Simulation summary

* Ga3AlO6 (Cm): revPBE (remark: doubtful: it includes the strain energy of another functional's geometry) mixing energy relative to Al2O3 and Ga2O3 in the C2/m structure 14.61 meV atom⁻¹
* ZrAl2O5 (Cmcm): DFT (LDA) atomic volume 10.8 Å^3/atom
* spinel magnesium thioaluminate, neutral Mg vacancy (VMg), 28 atoms per supercell: DFT (PBEsol) (remark: doubtful: the moment doesn't fit the electron count, so bands are partly filled on this k-mesh) total magnetic moment per cell 1.165 μ_B, largest atomic spin magnetic moment 0.128 μ_B
* L21 Ru2AlTi: DFT (PBEsol) lattice parameter along the a axis 6.024 angstrom
* PtPd3Ge2Si2 (Pm): DFT (PBE) DOS within ~0.4 eV of E_F 0.265 states/eV per atom
* SnSi13 (Cm), neutral Sn-on-Si antisite (SnSi) (site 4 of 13), 42 atoms per supercell: GFN1-xTB (tight binding) calculated energy separation between the highest filled and lowest empty states 0.093 eV
* TiWAl6 (C2/m), (010) surface, 3.8 Å film: DFT (PBE) average distance from each atom to its closest neighbor 2.635 angstrom, distance between the top and bottom atomic planes of the slab 2.046 angstrom, min. internuclear distance 2.590 angstrom
* TlRbO (P4/nmm), (100) facet, 10.2 Å thick: HSE06@PBE electron affinity (EA) 2.84 eV
* stishovite (silicon(IV) oxide), (100) facet, 16.9 Å thick: PET-MAD-S 1.6 (machine-learned potential) specific surface energy 1.27 J m-2 [experimental value: SiO2 (amorphous): mean surface energy 0.26 J/m² (296 K, total surface energy (enthalpy), heat of solution)]
* Hf3ZrO8 (P1): DFT (PBEsol) formation energy from the elements -3.64 eV atom⁻¹
* SnSi3SSe7 (P1): DFT (r2SCAN) mean bond length at the Si site for 4-fold coordination 2.275 angstrom
* Ta2AsP (Imm2), (010) surface, 5.1 Å film: DFT (PBEsol) average distance from each atom to its closest neighbor 2.506 angstrom, distance between the top and bottom atomic planes of the slab 3.385 angstrom, min. internuclear distance 2.447 angstrom
* δ-Al3Pd2, Ni replacing Pd (NiPd), 1 out of 12: DFT (PBE) substitution energy 0.51 eV
* HfPdO3 (R-3), (11-20) facet, 8.2 Å thick: DFT (PBE) (remark: doubtful: the cells may differ in a second way, such as a distortion that only some of them made, so their differences needn't come from the stated change) E_vac − E_VBM 5.81 eV
* Ni2GeSi (P21), (100) facet, 13.6 Å thick: DFT (r2SCAN) DOS within ~0.2 eV of E_F 0.356 states/eV per atom
* NbTiZr2Si4 (Pm): DFT (PBE) DOS within ~0.4 eV of E_F 0.427 states/eV per atom